Simulation summary

[HSE06] Sr₂AlNbO₆ in Fm3̄m, F_{O} (remark: further charges may be stable): ε(+1/0) − E_v = 3.96 eV, E_c − ε(+1/0) = 0.56 eV